First-principles data

PET-OMat-S (machine-learned potential) run on Ga₂Li₃ (0001) surface [R3̄m], 4.6 Å thin film finished: surface energy = 0.63 J/m²
DFT-PBEsol run on thortveitite-type As₂Mg₂O₇ (110) surface, 10.2 Å thin film finished: surface energy = 0.57 J/m²
DFT-PBE run on Ge₂W (001) surface [I4/mmm], 4.1 Å thin film (remark: doubtful: it includes the strain energy of another functional's geometry) finished: surface energy = 1.37 J/m²
SevenNet-l3i5+D3(BJ) (machine-learned potential) run on β-BiKS₂ (112̄0) surface, 10.2 Å thin film finished: surface energy = 0.59 J/m²